First-principles data

| formula | space group | method | remark | formation energy referenced to the Pm-3m phases of BaZrO3 and BaTiO3 [meV atom⁻¹] |
|---|---|---|---|---|
| Ba2ZrTiO6 | No. 225 | PW91 | doubtful: the cell and its end members may not have kept one structure | -1.408 |